Se2S7 in P1; LDA (remark: doubtful); hole mass (harmonic mean over directions): 0.558 m_e
Pb5Se4Te in C2/m; PBE (remark: doubtful); hole mass (harmonic mean over directions): 0.101 m_e
ZrTiCl8 in P2; LDA (remark: doubtful); hole mass (harmonic mean over directions): 1.430 m_e
Mg5HgSSe5 in Cm; PBE (remark: doubtful); hole mass (harmonic mean over directions): 0.866 m_e
Sc2AlIn3N6 in Cm; PBEsol (remark: doubtful); hole mass (harmonic mean over directions): 1.014 m_e
SnPtS2Se2, freestanding sheet; r2SCAN; hole mass (harmonic mean over directions): 0.388 m_e
ZnSiO3 in C2/m; LDA (remark: doubtful); hole mass (harmonic mean over directions): 1.862 m_e
Cd6Se3TeS2 in Cm; PBEsol; hole mass (harmonic mean over directions): 0.174 m_e; energy of mixing from Cd2SeTe and Cd2SeS in the R3m structure: -0.936 meV/atom
CaAlBSnO6 in R3; PBEsol (remark: doubtful); hole mass (harmonic mean over directions): 1.708 m_e
rhombohedral Bi2Se3 in R-3m, freestanding sheet, 3 ML; PBE+D3(BJ) (remark: doubtful); hole mass (harmonic mean over directions): 1.867 m_e
YIn2Ga3N6 in P31m; PBEsol (remark: doubtful); hole mass (harmonic mean over directions): 2.086 m_e
Au3PS3 in R3c; PBEsol; hole mass (harmonic mean over directions): 0.961 m_e; shear modulus (Hill average): 8.00 GPa; Young's modulus (Hill average): 22.34 GPa; elastic constant C11: 46.49 GPa; elastic constant C12: 29.75 GPa; elastic constant C13: 31.13 GPa
Rb2PdHgI6 in I4/mmm; PBE (remark: doubtful); hole mass (harmonic mean over directions): 1.232 m_e
BaPb3S2O10 in Cm; PW91; hole mass (harmonic mean over directions): 2.671 m_e; energy of mixing from Pb2SO5 and Ba2SO5 in the C2/m structure: -25.76 meV/atom
HfZrO4, sheet; PBEsol; hole mass (harmonic mean over directions): 1.708 m_e
BiOBr in Pnma; PBEsol; hole mass (harmonic mean over directions): 1.058 m_e
InAl3O6 in Cm; PBE; hole mass (harmonic mean over directions): 3.070 m_e
Ge3Si5 in Cm; PBE; hole mass (harmonic mean over directions): 0.152 m_e
SnSiO4 in Pmn21; mBJ; hole mass (harmonic mean over directions): 1.984 m_e
beta-InSe in P63/mmc, sheet, 2 layers; LDA; hole mass (harmonic mean over directions): 2.285 m_e
Sn2Ge6TeSSe6 in Cm; r2SCAN+rVV10; hole mass (harmonic mean over directions): 0.413 m_e
BiTeCl in P63mc, sheet, 1 layer; r2SCAN+D3(BJ) (remark: doubtful); hole mass (harmonic mean over directions): 0.610 m_e
Sn5SiC6 in P31m; r2SCAN; hole mass (harmonic mean over directions): 0.352 m_e; shear modulus (Hill average): 106.0 GPa; Young's modulus (Hill average): 257.6 GPa; highest zone-centre vibration of the computed cell: 740.1 cm⁻¹; energy of mixing from SiC and SnC in the P63mc structure: 27.94 meV/atom
Ga2SeS in P63mc; PBE+D3(BJ); hole mass (harmonic mean over directions): 0.322 m_e